Computed values

BN in Fmm2 (-3% uniaxial strain along [010]) was studied in r²SCAN+rVV10, where its lowest optical phonon at the zone centre (negative if imaginary) equals 759.1 cm⁻¹. HfTaC2 in P4/mmm was studied in SevenNet-l3i5 (machine-learned potential), where its lowest optical phonon at the zone centre (negative if imaginary) equals 124.4 cm⁻¹. Within GGA-PBEsol, paraelectric LiNbO3 is found to have a lowest optical phonon at the zone centre (negative if imaginary) of -200.6 cm⁻¹. Within DFT-LDA, FeSi-type CoGe (at a pressure of 15 GPa) is found to have a lowest optical phonon at the zone centre (negative if imaginary) of 158.8 cm⁻¹. Within PET-OMat-S (machine-learned potential), InGaP2 in P3m1 (-1.6% (0001) biaxial strain) is found to have a lowest optical phonon at the zone centre (negative if imaginary) of 59.93 cm⁻¹. Within GFN1-xTB (tight binding), Ga2Al4NAs5 in P3m1 is found to have a lowest optical phonon at the zone centre (negative if imaginary) of 27.94 cm⁻¹. vacancy-ordered double perovskite Cs2SnCl6 was studied in DFT-LDA, where its lowest optical phonon at the zone centre (negative if imaginary) equals 63.36 cm⁻¹. Within GGA-PBEsol, TaCuAl2 in I4/mmm is found to have a lowest optical phonon at the zone centre (negative if imaginary) of 61.61 cm⁻¹. Within vdW-DF-cx, ScZn2 in P6/mmm (at 3 GPa) is found to have a lowest optical phonon at the zone centre (negative if imaginary) of 156.5 cm⁻¹. SnGe in C2/m was studied in GFN1-xTB (tight binding), where its lowest optical phonon at the zone centre (negative if imaginary) equals 13.01 cm⁻¹. tetragonal WO3 in P4/ncc (at a pressure of 4 GPa) was studied in vdW-DF-C09, where its lowest optical phonon at the zone centre (negative if imaginary) equals -81.92 cm⁻¹. Within revPBE, TaWO4 in Cmmm is found to have a lowest optical phonon at the zone centre (negative if imaginary) of 120.3 cm⁻¹. Within rVV10, MoPtSe4 in P-6m2 is found to have a lowest optical phonon at the zone centre (negative if imaginary) of 18.95 cm⁻¹. Within PBE+D3(BJ), MoSSe in P63mc is found to have a lowest optical phonon at the zone centre (negative if imaginary) of 33.49 cm⁻¹ and a mean electronic relative permittivity of 13.72. Ga6AsSb5 in P3m1 was studied in SevenNet-0 (machine-learned potential), where its lowest optical phonon at the zone centre (negative if imaginary) equals 25.25 cm⁻¹. Within MS2, a nanosheet of PtSe2 is found to have a lowest optical phonon at the zone centre (negative if imaginary) of 182.7 cm⁻¹.